Computed values

| crystal | symmetry | case | method | remark | result |
|---|---|---|---|---|---|
| ScPdNiGa | F-43m | (110) surface, 10.9 Å film | PBEsol | - | density of states within about 0.2 eV of the Fermi level 0.627 states/eV per atom |
| (1 0 0)-oriented CdZn4S4Se surface | I-4m2 | film thickness 3.9 Å | HISS | - | calculated smallest direct gap 3.870 eV |
| HfNbAg intermetallic | P4/nmm | (0 0 1) facet, film thickness 9.6 Å | PBEsol+DMFT | - | largest lasting moment of a d shell in the paramagnet 0.654 μB; largest instantaneous moment of a d shell 1.958 μB; mass enhancement of the quasiparticles 1.352 |
| NbWMo2 intermetallic | Immm | (1 0 0) facet, film thickness 11.1 Å | optB88-vdW | doubtful: it includes the strain energy of another functional's geometry | surface energy 3.55 J/m2 |
| PtAu8Ag6 intermetallic | R-3 | neutral silver-on-gold antisite defect (Ag_Au) (next to 6 Ag and 7 Au), cell size N_atoms = 30 | r2SCAN | - | mean outward shift of the defect site's first shell of neighbours -0.006 Å; largest shift of a host atom 0.022 Å |
| gold silver indium antimonide (Au7AgIn2Sb2) | C2/m | germanium replacing antimony (Ge_Sb), substitution level 1/4 | GAM | - | density of states within about 0.4 eV of the Fermi level 0.408 states/eV per atom |
| Ta17VN18 | R3m | - | r2SCAN | - | density of states within about 0.4 eV of the Fermi level 0.045 states/eV per atom |
| titanium tin nitride (Ti3Sn2N5) | C2/m | - | HSE06 | - | density of states within about 0.2 eV of the Fermi level 0.256 states/eV per atom |